Computed values

- (112)-oriented Cs4Sb2IBrCl10 surface (Cmmm, #65), different surface termination: r2SCAN work function 4.48 eV
- MgRu3Sb3 (P-4): r²SCAN+rVV10 density 8.62 g/cm³, energy above competing phases 204 meV/atom, cohesive energy 4.40 eV/atom, states at Fermi level 0.44 per eV per atom
- Ca3Sc2O6 (R-3c, #167): HSE06 volume 12.8 Å³ per atom
- Co2B2O3Se3 (P-3c1, #165): r²SCAN+rVV10 net magnetic moment 0.00 μB per atom
- Na3AgPd2Te4 (Cm, #8): r2SCAN density 5.69 g/cm³, energy above competing phases 44 meV/atom, cohesive energy 2.98 eV/atom
- berlinite (AlPO4) (P3_121, #152): DD-RSH-CAM calculated excess of the least direct gap over the band gap by DD-RSH-CAM 0.09 eV
- MnCoAs (F-43m, #216): r2SCAN net magnetic moment 1.00 μB per atom
- LaLuTe3 (Fddd, #70): r²SCAN+rVV10 net magnetic moment 0.00 μB per atom
- BaCu3NbO5 (P-1, #2): r2SCAN formation energy -1.86 eV per atom
- SrB2TeO6 (P2_1/c, #14), spin-unpolarized: r2SCAN calculated least direct gap 4.06 eV
- Fe5Co2 (R-3m): r2SCAN formation energy -0.15 eV per atom
- CoAgSnGe2 (P3121): r2SCAN (remark: the magnetic order is undecided) largest atomic moment 0.13 μB, magnetisation 0.02 T, size of the spin polarisation at Fermi level 4 %, lead of parallel spins over the best other order 0.0 meV per magnetic atom